1. slab of Si0.5Ge0.5(100) with OH and H bonded to the Si and Ge atoms of each dimer, respectively, on alternating sides of the row, etch step (*Ge)(*GeH)(*Si)Si(OH) + HCl(g) → (*GeH)(*Si)SiCl(OH) + *GeH (HCl breaking the Si-Ge back bond), target Si bound before the step to O at 1.66 Å, another Si at 2.36 Å and two Ge neighbours at 2.39 and 2.47 Å, 2.39 Å bond severed, in-plane cell area 1.22 nm²: r2SCAN+rVV10 (remark: one random arrangement of the alloy) newly formed Si–Cl bond distance in the product state 2.09 Å, newly formed Ge–H bond distance in the product state 1.54 Å
2. amorphous oxide with a metal composition of In:Ga:Zn = 2:1:3, O atom (bonded to 1 In, 1 Ga and 1 Zn at 1.81 to 2.09 Å), pristine, quenched model 6: r2SCAN with semicore states (remark: such values missed their lab check; a learned potential made the glass) ¹⁷O NMR quadrupolar coupling parameter C_Q 4.13 MHz
3. CH3CH2I(ads) → CH2CH2I(ads) + H(ads) on Ru(0001) with 0.6 nm⁻² of preadsorbed para-cymene, 1.59 nm² cell, cymene: p-cymene: rev-vdW-DF2 (remark: this method missed its lab check on clean surfaces' barriers; the saddle is mainly another motion than the bond's breaking; a reactant or product has no intact minimum; the clean surface's cell may differ in width; the clean surface's value is doubtful; further bonds break past the saddle) E_TS(covered) − E_TS(clean), both relative to the gas phase 0.18 eV
4. 4H-SiC (P63mc), Al on Si's site next to Si on C's site, on the quasi-cubic site of C and the quasi-cubic site of Si, net spin 1 μB at charge 0 and 0 μB at charge -1: HISS (remark: the pair isn't bound at some charges; such barriers missed their lab check, and real ones can be far lower) classical barrier for electron capture at charge state 0 (configuration-coordinate diagram) 1.09 eV, electron capture barrier from Marcus theory (initial charge state 0) 1.16 eV, hole capture barrier from Marcus theory (initial charge state -1) 0.81 eV